formula & symmetry & case & functional & remark & result \\
\hline
tantalum heminitride (Ta₂N) & P3̄1m & Fe_Ta defect & optB86b-vdW on r2SCAN geometries & not checked against measurements & dissolution energy of Fe with elemental bulk Fe and Ta as reference states 2.02 eV \\
Fe interstitial in a-Al₂O₃ & - & q = +1, midgap Fermi level, mean over the most stable site in each supercell & r²SCAN & not checked against measurements; a learned potential made the glass & formation energy in the Fe-rich limit (bulk Fe reference) 1.92 eV; solution energy relative to a free Fe atom -2.71 eV \\
iridium monosilicide (IrSi) & Pnma & Re_Ir defect & PBEsol on r2SCAN geometries & not checked against measurements & dissolution energy of Re with elemental bulk Re and Ir as reference states 1.35 eV \\
molybdenum monocarbide (MoC) & P6̄m2 & Si_C defect & r²SCAN & not checked against measurements & heat of solution of silicon (references: bulk Si, diamond-phase carbon) 2.90 eV \\
Nb2N & P-31m & interstitial Pd & PBEsol on r2SCAN geometries & not checked against measurements; a lower, disordered structure isn't counted & Pd defect formation energy (reference: elemental bulk Pd) 5.46 eV \\
niobium disilicide (NbSi₂) & P6₂22 & Os_Si defect & optB86b-vdW on r2SCAN geometries & not checked against measurements & dissolution energy of Os with elemental bulk Os and Si as reference states 2.24 eV \\
AlTi₂N & P6₃/mmc & Ta_Ti defect & r²SCAN & not checked against measurements & dissolution energy of Ta with elemental bulk Ta and Ti as reference states 0.94 eV \\
Y₂O₃ glass & - & one Ar atom, most stable site in a single supercell, center 2.04 Å from the nearest unperturbed host atom, shortest guest–host distance d(Ar–O) = 2.91 Å & r2SCAN+rVV10 & not checked against measurements; a learned potential made the glass; bonds of the glass change & E(host + dissolved gas) − E(host) − E(free gas) 0.38 eV; E_sol(with ZPE) − E_sol(without ZPE) 0.03 eV \\
an extra K atom in amorphous Sc2O3 & - & charge +1, Fermi level at mid-gap, mean over cells' lowest sites & PBEsol on r2SCAN geometries & not checked against measurements; a learned potential made the glass & formation energy in the K-rich limit (bulk K reference) -0.91 eV; solution energy relative to a free K atom -1.84 eV \\
titanium disilicide (TiSi₂) & Cmcm & P trapped at a vacancy of Ti, P neighboring 8 Si, incl. Ti vacancy formation, μ_P from P2(g), μ_Ti from pure Ti & r²SCAN & not checked against measurements & solution energy without ZPE correction 3.61 eV; heat of solution with zero-point correction 3.63 eV \\
zirconium disilicide (ZrSi₂) & Cmcm & vanadium interstitial & RPBE on r2SCAN geometries & not checked against measurements & V defect formation energy (reference: elemental bulk V) 0.86 eV \\
K interstitial in a-W₄N & - & atom relaxed after insertion at the largest voids, unweighted mean over sites & r²SCAN & not checked against measurements; a learned potential made the glass & formation energy in the K-rich limit (bulk K reference) 4.26 eV \\
La interstitial in a-WO₃ & - & q = +3, midgap Fermi level, mean over the most stable site in each supercell & PBEsol on r2SCAN geometries & not checked against measurements; a learned potential made the glass; the glass settled further in some cells & formation energy in the La-rich limit (bulk La reference) -10.23 eV; solution energy relative to a free La atom -14.98 eV \\
tantalum disilicide (TaSi₂) & P6₂22 & P trapped at a vacancy of Ta, 7 Si and 2 Ta around the P atom, energy to form the vacancy counted, P2 gas as the P source, removed Ta placed in a pure Ta reservoir & PBEsol on rescaled r2SCAN geometries & not checked against measurements & solution energy without ZPE correction 2.91 eV; impurity solution energy after r2SCAN zero-point correction 2.93 eV \\
AlSc & Pm3̄m & Os_Al defect, chemical potentials bounded by the elemental phases or spontaneous vacancy formation, competing compounds not considered & optB86b-vdW on r2SCAN geometries & not checked against measurements & solution energy of Os under Sc-rich conditions, relative to bulk Os -1.43 eV; solution energy of Os under Al-rich conditions, relative to bulk Os -0.48 eV \\
Nb interstitial in a-NbN & - & atom relaxed after insertion at the largest voids, unweighted mean over sites & RPBE on r2SCAN geometries & not checked against measurements; a learned potential made the glass; an estimate, as the glass settled further at some sites; the glass settled further at some sites & formation energy in the Nb-rich limit (bulk Nb reference) 0.07 eV \\
TiSi & Pnma & interstitial Sn & PBEsol on r2SCAN geometries & not checked against measurements; it pushes an atom of Si off its site & Sn defect formation energy (reference: elemental bulk Sn) 5.53 eV \\
one excess Ta atom in hydrogenated a-SiN at 20 at.% H & - & q = +2, midgap Fermi level, mean over the most stable site in each supercell & DD-PBE0 on r2SCAN geometries & not checked against measurements; the glass is a bond-switching model; the glass settled further in some cells & solution energy relative to a free Ta atom -4.59 eV \\